DFT results

Task: estimate the PET-OMat-S (machine-learned potential) result for KNaI2 (R-3m).
Answer: volume 40.3 Å³/atom

Q: What does r2SCAN give for alpha-quartz germanium(IV) oxide (P3121)?
A: The energy of formation is -1.76 eV/atom.
Measurements on it find a formation enthalpy of -131.7 kcal/mol (quartz type).

Task: estimate the optB86b-vdW result for the (010) face of titanium digermanide (TiGe2) (Immm) (3.5 Å slab) (remark: doubtful).
Answer: density of states within about 0.2 eV of the Fermi level 0.223 states/eV per atom

Task: estimate the MACE-MPA-0 (machine-learned potential) result for NaLiTaNbO6 (R3).
Answer: elastic Debye temperature 458.6 K

Task: estimate the r2SCAN result for the (111) face of fcc nickel (10.2 Å slab).
Answer: net moment 0.76 μB/atom

Task: estimate the LDA result for the neutral Ge vacancy (V_Ge) (site 2 of 9) in ordered Sn0.1Ge0.9 (Cm) (30-atom host supercell).
Answer: density of states within about 0.4 eV of the Fermi level 0.217 states/eV per atom

Q: What does LDA give for Hf3S3Te2Se (C2/m) (remark: doubtful: it includes the strain energy of another functional's geometry)?
A: The energy of formation is -1.32 eV/atom.

Q: What does PET-OMat-S (machine-learned potential) give for NbW (Pm-3m)?
A: The energy of mixing from Nb and W in the Im-3m structure is -13.13 meV/atom.